CuN2F2 [C2/m, monoclinic] was studied in HSE06, where its theoretical direct band gap equals 4.94 eV. Y(CN2)F [Cmcm] was studied in r2SCAN, where its theoretical direct band gap equals 3.29 eV. wadsleyite (Mg2SiO4) [Imma] was studied in HSE06, where its theoretical direct band gap equals 6.64 eV and its theoretical SOC-corrected band gap equals 6.63 eV. Experimentally, Mg2SiO4 (forsterite, Pnma) has a band gap of 8.8 eV and a band gap of 7.8 eV. Within HSE06, pyrite-type osmium diselenide is found to have a theoretical direct band gap of 0.64 eV, a theoretical SOC-corrected band gap of 0.35 eV and a theoretical smallest same-k valence-to-conduction gap with SOC of 0.35 eV. Ca4Bi2O9 (calcium bismuth oxide) [P-3c1, trigonal] was studied in HSE06, where its theoretical direct band gap equals 3.21 eV, its theoretical SOC-corrected band gap equals 3.18 eV and its theoretical smallest same-k valence-to-conduction gap with SOC equals 3.25 eV. Within HSE06, C2H12F6N6Zr [P-1, triclinic] is found to have a theoretical direct band gap of 6.59 eV and a theoretical SOC-corrected band gap of 6.57 eV. Ba2NdWO6 (barium neodymium tungsten oxide) [C2/m, monoclinic] was studied in HSE06 (remark: 4f levels left out), where its theoretical direct band gap equals 0.99 eV. Within r²SCAN+U, CuMgMn3O8 (copper magnesium manganese oxide) [C2/m, monoclinic] is found to have a theoretical direct band gap of 2.01 eV.